Simulation summary

| crystal | space group | system | functional | c lattice constant [Å] | crystal density [g/cm3] | ⟨dNN⟩ [Å] | minimum first-shell coordination distance d_min of F [Å] | longest center-to-vertex distance in the F coordination polyhedron [Å] | mean ε_trans [%] |
|---|---|---|---|---|---|---|---|---|---|
| SrAg6F8 | R-3, #148 | -1.5% strain applied along the [1-100] axis | GGA-PBEsol | 9.463 | 6.446 | 2.252 | 2.229 | 2.816 | 0.643 |